First-principles data

compound & symmetry & case & method & remark & result \\
\hline
GaSbO4 & Cmmm & at 300 K & r²SCAN & - & v_median of heat carriers along the axis of largest κ 3.7 km/s; τ_median of heat carriers along the axis of largest κ 11 ps \\
Ba2SiTe4 & P21/m & holes & r2SCAN with spin–orbit coupling & - & peak τ-scaled power factor σS²/τ at 300 K 5.3 ×10¹⁰ W/(m K² s); peak τ-scaled power factor σS²/τ at 600 K 13 ×10¹⁰ W/(m K² s); peak τ-scaled power factor σS²/τ at 900 K 21 ×10¹⁰ W/(m K² s) \\
Mg3BiN & Pm-3m & at 300 K & r²SCAN & - & frequency below which phonons contribute 50% of κ_L 62 cm^-1; frequency below which phonons contribute 90% of κ_L 283 cm^-1 \\
itsiite (Ba2CaSi4B2O14) & - & at 600 K & r²SCAN & - & frequency below which phonons contribute 50% of κ_L 68 cm^-1; frequency below which phonons contribute 90% of κ_L 525 cm^-1 \\
AgHg2AlTe4 & I-42m & at 300 K & r2SCAN+rVV10 & - & κ_L 0.55 W/(m·K); lattice thermal conductivity without isotope scattering 0.55 W/(m·K); lattice thermal conductivity including grain-boundary scattering (100 nm grains) 0.42 W/(m·K); thermal diffusivity α (lattice only) 0.44 mm²/s; constant-volume heat capacity 1.23 MJ/(m³ K); anharmonic linewidth/frequency (heat-capacity-weighted, %) 7.5 \\
TlV3O6(SeO3)2 & P63 & at 300 K & r2SCAN+rVV10 & - & κ_L along a in a single 100 nm grain 1.4 W/(m·K); b-axis κ_ph within one 100 nm crystallite 1.4 W/(m·K); κ_L ∥ c (within one 100 nm grain) 0.51 W/(m·K) \\
NaCl-type BaPo & - & - & r2SCAN+rVV10 & without LO-TO splitting & highest optical phonon frequency at Γ 86 cm^-1 \\
Au3TaTe4 & P-43m & - & r2SCAN+rVV10 & - & root-mean-square displacement of Au along one axis at 0 K 0.042 Å; root-mean-square displacement of Ta along one axis at 0 K 0.032 Å; root-mean-square displacement of Te along one axis at 0 K 0.040 Å \\